Computed values

Q: What does revPBE give for CeOs4P12 (Im-3)?
A: The theoretical least direct gap is 0.22 eV.
Measurements on CeOs4P12 (Im-3) find an optical gap of 0.3 eV (filled skutterudite, optical).

Task: estimate the vdW-DF2 result for spinel ZnCr2S4 (Fd-3m).
Answer: lattice constant a 10.275 Å
In the lab, ZnCr2S4 (Fd-3m) shows a = 9.983 Å (spinel).